Task: estimate the HSE06+D3(BJ) result for substitutional Ga on the Ti site in trigonal ZrTiSe₃Te (P3m1) (substitution level 1/4).
Answer: density of electronic states g(E) within roughly 0.4 eV on either side of the Fermi level 0.140 states/eV per atom

Task: estimate the r2SCAN result for neutral Ar in an interstitial position in tetragonal Rh₂CoAl₄ (P4/mmm) (cell size N_atoms = 28).
Answer: density of electronic states g(E) within roughly 0.4 eV on either side of the Fermi level 0.344 states/eV per atom

Q: What does HSE06 give for substitutional Hf on the Zr site (next to 6 P) in rhombohedral Zr₄P₃S (R3̄m) (substitution level 1/16) (remark: doubtful: the cells may differ in a second way, such as a distortion that only some of them made, so their differences needn't come from the stated change)?
A: The density of electronic states g(E) within roughly 0.4 eV on either side of the Fermi level is 0.319 states/eV per atom.

Q: What does PBEsol give for the neutral Mn self-interstitial in tetragonal Sc₂TiMnSi₂ (P4̄m2) (cell size N_atoms = 24) (remark: doubtful)?
A: The density of electronic states g(E) within roughly 0.4 eV on either side of the Fermi level is 0.847 states/eV per atom, the spin polarisation near the Fermi level is 0.22 %, the total spin magnetic moment of the cell is 1.996 μB and the largest local magnetic moment (spin contribution) is 1.226 μB.

Task: estimate the MS-PBEl result for a neutral Te-on-B antisite in Hf2BTe (R-3m) (28-atom cell).
Answer: density of electronic states g(E) within roughly 0.4 eV on either side of the Fermi level 0.348 states/eV per atom

Task: estimate the r2SCAN+rVV10 result for rhombohedral TaRhCuNi₃ (R3m).
Answer: density of electronic states g(E) within roughly 0.4 eV on either side of the Fermi level 0.895 states/eV per atom and formation energy referenced to the F4̄3m phases of TaRhNi₄ and TaRhCu₄ 9.892 meV/atom

Q: What does r2SCAN give for a neutral Ti vacancy (15-fold site) in Ti5CuSb2 (C2/c) (32-atom cell)?
A: The density of electronic states g(E) within roughly 0.4 eV on either side of the Fermi level is 1.072 states/eV per atom.

Task: estimate the HLE17 result for neutral antisite Rh on the Ru sublattice in tetragonal Zr₃RuRh₂ (P4/mmm) (cell size N_atoms = 24).
Answer: density of electronic states g(E) within roughly 0.4 eV on either side of the Fermi level 0.927 states/eV per atom